Simulation summary

KZnAlF6 (Pnma) | r²SCAN | mean Bader charge (K): 0.92 e | mean Bader charge (Zn): 1.53 e | mean Bader charge (Al): 2.64 e | mean Bader charge (F): -0.85 e
AlNbPt5 (P4/mmm, tetragonal) | r²SCAN | mean Bader charge (Nb): 1.75 e | mean Bader charge (Pt): -0.79 e | mean Bader charge (Al): 2.22 e
As6La5Sr (C2/m, monoclinic) | r2SCAN+rVV10 | mean Bader charge (Sr): 1.42 e | mean Bader charge (La): 1.67 e | mean Bader charge (As): -1.63 e
Ca2TiVO6 (P21/m) | r2SCAN+U | mean Bader charge (Ca): 1.60 e | mean Bader charge (Ti): 2.37 e | mean Bader charge (V): 2.23 e | mean Bader charge (O): -1.30 e
copper iodide (P3m1, trigonal) | r2SCAN+rVV10 | mean Bader charge (Cu): 0.35 e | mean Bader charge (I): -0.35 e
AsLa2S (P4/mmm, tetragonal) | r2SCAN+rVV10 | mean Bader charge (La): 1.63 e | mean Bader charge (As): -1.76 e | mean Bader charge (S): -1.50 e
Ga3Y2Zn (Pmm2, orthorhombic) | r²SCAN | mean Bader charge (Y): 1.61 e | mean Bader charge (Zn): -0.65 e | mean Bader charge (Ga): -0.86 e
BiOF (R-3m) | r²SCAN | mean Bader charge (Bi): 2.08 e | mean Bader charge (O): -1.26 e | mean Bader charge (F): -0.81 e
Al8Si (I4/mmm, tetragonal) | r²SCAN | mean Bader charge (Al): 0.20 e | mean Bader charge (Si): -1.60 e
Au2Rb5Te (I4/mcm, tetragonal) | r²SCAN | mean Bader charge (Rb): 0.71 e | mean Bader charge (Au): -1.00 e | mean Bader charge (Te): -1.55 e
Ti5In (P-62m) | r²SCAN | mean Bader charge (Ti): 0.28 e | mean Bader charge (In): -1.41 e
AtK2LaO6 (Fm-3m, cubic) | r²SCAN | mean Bader charge (K): 0.86 e | mean Bader charge (La): 2.20 e | mean Bader charge (At): 3.35 e | mean Bader charge (O): -1.21 e
NpOsPN (P4/nmm) | r²SCAN | mean Bader charge (Np): 2.06 e | mean Bader charge (Os): -0.24 e | mean Bader charge (P): -0.35 e | mean Bader charge (N): -1.46 e
BiCaEu2Na3Sb2 (Amm2, orthorhombic) | r2SCAN+rVV10 | mean Bader charge (Na): 0.77 e | mean Bader charge (Ca): 1.40 e | mean Bader charge (Eu): 1.25 e | mean Bader charge (Bi): -2.08 e | mean Bader charge (Sb): -2.06 e
Na2Pd3Si (R-3m) | r²SCAN | mean Bader charge (Na): 0.80 e | mean Bader charge (Pd): -0.64 e | mean Bader charge (Si): 0.32 e
B4BaRh6 (P6/mmm, hexagonal) | r²SCAN | mean Bader charge (Ba): 1.29 e | mean Bader charge (Rh): -0.20 e | mean Bader charge (B): -0.02 e
CrO7P2Tl (P2_1/c, monoclinic) | r2SCAN+U | mean Bader charge (Tl): 0.86 e | mean Bader charge (Cr): 2.03 e | mean Bader charge (P): 3.88 e | mean Bader charge (O): -1.52 e
K3Pb(HF2)F6 (C2/c) | r²SCAN | mean Bader charge (K): 0.91 e | mean Bader charge (Pb): 2.49 e | mean Bader charge (H): 0.73 e | mean Bader charge (F): -0.74 e
K3NpSn2Se6 (C2/m) | r2SCAN+rVV10 | mean Bader charge (K): 0.80 e | mean Bader charge (Np): 1.87 e | mean Bader charge (Sn): 1.04 e | mean Bader charge (Se): -1.06 e
CuMnSn2Te5 (Cmc21) | r2SCAN+rVV10 | mean Bader charge (Cu): 0.20 e | mean Bader charge (Mn): 0.90 e | mean Bader charge (Sn): 0.69 e | mean Bader charge (Te): -0.50 e
AlCoHf (P-62m, hexagonal) | r²SCAN | mean Bader charge (Hf): 1.42 e | mean Bader charge (Co): -2.46 e | mean Bader charge (Al): 1.04 e
I8K3Na3Sr (R-3m, rhombohedral) | r2SCAN+rVV10 | mean Bader charge (K): 0.82 e | mean Bader charge (Na): 0.87 e | mean Bader charge (Sr): 1.54 e | mean Bader charge (I): -0.83 e
Pd2BiSb (Pbcm) | r²SCAN | mean Bader charge (Pd): -0.42 e | mean Bader charge (Bi): 0.42 e | mean Bader charge (Sb): 0.42 e
Ba3LaLuS6 (R-3c, rhombohedral) | r2SCAN+rVV10 | mean Bader charge (Ba): 1.49 e | mean Bader charge (La): 1.87 e | mean Bader charge (Lu): 1.93 e | mean Bader charge (S): -1.38 e
SrGa (Pnma) | r²SCAN | mean Bader charge (Sr): 1.30 e | mean Bader charge (Ga): -1.30 e
Ca2NiCu3Ge4 (P-4m2) | r²SCAN | mean Bader charge (Ca): 1.41 e | mean Bader charge (Ni): -0.30 e | mean Bader charge (Cu): -0.30 e | mean Bader charge (Ge): -0.41 e
BCuF5 (P4/n, tetragonal) | r2SCAN+U | mean Bader charge (Cu): 1.53 e | mean Bader charge (B): 2.52 e | mean Bader charge (F): -0.81 e
BaSrIn2Sn2 (P63/mmc) | r²SCAN | mean Bader charge (Ba): 1.18 e | mean Bader charge (Sr): 1.40 e | mean Bader charge (In): -0.32 e | mean Bader charge (Sn): -0.97 e
C12H16N2O12 (P-1, triclinic) | r2SCAN+rVV10 | mean Bader charge (C): 0.93 e | mean Bader charge (H): 0.38 e | mean Bader charge (O): -1.23 e | mean Bader charge (N): -1.31 e
C6H6CdN4O4 (P-1) | r2SCAN+rVV10 | mean Bader charge (Cd): 1.40 e | mean Bader charge (C): 0.44 e | mean Bader charge (O): -1.11 e | mean Bader charge (N): -0.36 e | mean Bader charge (H): 0.30 e
CsRbMgPb (P21/m) | r²SCAN | mean Bader charge (Cs): 0.64 e | mean Bader charge (Rb): 0.70 e | mean Bader charge (Mg): 0.99 e | mean Bader charge (Pb): -2.32 e
Pd3RhV2 (Pmm2, orthorhombic) | r²SCAN | mean Bader charge (V): 1.17 e | mean Bader charge (Rh): -0.63 e | mean Bader charge (Pd): -0.57 e